First-principles data

When Bi12HfO20 (I23) (+3.6% biaxial strain parallel to (001), zero out-of-plane strain) is calculated with r²SCAN, the directional harmonic mean hole mass ⟨1/m_h*⟩⁻¹ is 1.485 m0, the E_strain is 16.57 meV atom⁻¹ and the avg. in-plane stress (+ = tension) is 4.397 GPa.